DFT results

crystal & symmetry & functional & remark & highest-frequency Γ mode without LO–TO splitting [cm-1] \\
\hline
Zr3CN2 & Immm, #71 & PET-MAD-S 1.6 (machine-learned potential) & without LO-TO splitting & 551 \\
tantalum niobium nitride TaNbN2 & Imm2, #44 & PET-MAD-S 1.6 (machine-learned potential) & without LO-TO splitting & 570 \\